DFT-r2SCAN run on ZrTa5C5 (C2/m) finished: mass density = 13.03 g cm⁻³, decomposition energy (negative if stable) = 41 meV/atom, E_coh per atom = 8.34 eV/atom, D(EF) = 0.29 per eV per atom